Within rev-vdW-DF2//r2SCAN+rVV10, the reaction MoOCl4 → MoOCl3* + Cl* at a full inhibitor layer of butanethiol (bound by BuSH → C4H9S* + ½ H2; 6.1 per nm²), less one molecule per cell, on bare W(110) (1.48 nm² cell) (remark: not checked against measurements; other bonds change too; the inhibitors move aside, over an unknown barrier; the reference layer relaxed to a lower form) is found to have an E(adsorbed products) − E(separated reactants) of -3.90 eV.

The reaction Hf(MeCp)2Me2 → Hf(MeCp)2Me* + Me* (Hf(MeCp)2Me2 = dimethylbis(methylcyclopentadienyl)hafnium) at a full inhibitor layer of butanethiol (bound by BuSH → C4H9S* + ½ H2; 6.1 per nm²), less one molecule per cell, on bare Cu(111) (1.48 nm² cell) was studied in r2SCAN+rVV10 (remark: not checked against measurements; a product has no bond to the surface, and might desorb; a surface atom is drawn up, over an unknown barrier; the inhibitors move aside, over an unknown barrier), where its E(adsorbed products) − E(separated reactants) equals 1.71 eV.